compound; case; theory; remark; result
interstitial N in the Mo(110) subsurface; 1.8 N atoms/nm², lowest-energy site within 2.15 Å below the surface; rev-vdW-DF2; this method missed its lab check on pure metals; "N absorption energy E_abs referenced to gas-phase NH₃ − 3/2 H₂ (negative values are exothermic) 0.66 eV; energy relative to the adsorbed state N* 1.66 eV"
subsurface interstitial Cl under the Ru(0001) surface; 1.7 Cl atoms/nm², most stable site 2.15 to 4.3 Å deep; BEEF-vdW on rescaled rev-vdW-DF2 geometries; "the same calculation in rev-vdW-DF2 missed its lab check on pure metals; metastable, as a structure with a displaced host atom lies over 1 eV lower"; "Cl absorption energy relative to gas-phase HCl − ½ H₂ (negative = exothermic) 7.37 eV; energy relative to the adsorbed state Cl* 8.82 eV"
subsurface interstitial O under the Ni/Si-terminated NiSi(111) surface; axes b < a < c, 1.3 O atoms/nm², most stable site 2.15 to 4.3 Å deep; RPBE on rescaled rev-vdW-DF2 geometries; the same calculation in rev-vdW-DF2 missed its lab check on pure metals; "E_abs (O reference: H₂O(g) − H₂(g), exothermic if < 0) 2.29 eV; energy relative to the adsorbed state O* 3.29 eV"
interstitial Cl atom beneath the CoSi₂(111) surface with Si termination; 2.0 Cl atoms/nm², lowest-energy site within 2.58 Å below the surface; RPBE on rescaled rev-vdW-DF2 geometries; "the same calculation in rev-vdW-DF2 missed its lab check on pure metals; the thin clean slab is slightly more stable with its upper planes slid; metastable, as a structure with a displaced host atom lies over 1 eV lower"; "Cl absorption energy relative to gas-phase HCl − ½ H₂ (negative = exothermic) 5.77 eV; energy relative to the adsorbed state Cl* 6.44 eV"